| compound | space group | system | theory | remark | magnetization M [Bohr magnetons per atom] |
|---|---|---|---|---|---|
| TiVO4 | Cm | - | PW91 | - | 0.17 |
| VNbO4 | F222 | - | DFT (PBEsol) | - | 0.31 |
| fct iron platinum | - | (110) surface, 9.5 Å thick layer | DFT (PBEsol) | - | 1.66 |
| MnFeNi | I4mm | (110) surface, 5.2 Å thick layer | DFT (PBE) | not the ground state | 2.42 |